{"compound": "tungsten disilicide", "space_group": "I4/mmm", "system": "C11b structure, in uniaxial strain normal to (001), lateral lattice held", "method": "r2SCAN meta-GGA", "remark": "past the first instability in r2SCAN", "distance between the W-Si neighbours that the load stretches most (at 12% tensile strain) [Å]": 2.984, "distance between the W-Si neighbours that the load stretches most (at 15% tensile strain) [Å]": 3.096, "distance between the W-Si neighbours that the load stretches most (at 18% tensile strain) [Å]": 3.214, "distance between the W-Si neighbours that the load stretches most (at 21% tensile strain) [Å]": 3.338}